First-principles data

HSE06@PBE run on Sn₂BiLiO₆ [P4/mmm, tetragonal] finished: theoretical smallest valence-to-conduction band gap at the same k-point = 4.251 eV
HSE06@PBE run on MgS₂ [R3̄m, rhombohedral], +3% shear, axes [0001] and [11̄00] finished: theoretical smallest valence-to-conduction band gap at the same k-point = 2.146 eV
GW (G0W0 from PBE) run on Al₂GaSb₃ [P3m1, trigonal] finished: theoretical smallest valence-to-conduction band gap at the same k-point = 0.812 eV
GW (G0W0 from PBE) run on cubic SrTiO3 [Pm-3m], +1.6% biaxial strain in the (001) plane, other dimensions held finished: theoretical smallest valence-to-conduction band gap at the same k-point = 3.441 eV; vs expt.: unstrained SrTiO3 (cubic perovskite, Pm-3m): smallest direct gap 3.75 eV